First-principles data

When Mo2CrWMn2Al2 (P-4m2) is calculated with DFT-LDA (remark: doubtful), the ΔH_mix relative to MoCrMnAl (F-43m) and MoWMnAl (F-43m) is 8.260 meV/atom.